Calculated properties

Formula, Space group, System, Theory, Remark, Isotropic hyperfine constant a_iso of mercury-199 [MHz], Anisotropic ¹⁹⁹Hg hyperfine constant b (A∥ = a + 2b) [MHz]
wurtzite gallium nitride, P6₃mc, "Hg_Ga defect, charge +1, spin 1, about Cs symmetry, nucleus: Hg with 4 N at 2.12 to 2.29 Å, part of the defect, 2.28 Å from the atom with the most spin", PBEsol on HSE06 geometries, the isotropic part lacks core polarization, -364, -23.0
quartz (silica), P3₂21, "Hg_Si defect, charge +1, spin 3/2, about C1 symmetry, nucleus: Hg with 2 O at 1.93 to 1.98 Å, part of the defect, 2.49 Å from the atom with the most spin", DD-PBE0 on HSE06 geometries, "a lower, rearranged state exists; the ground state is unsure; the isotropic part lacks core polarization", -332, -14.4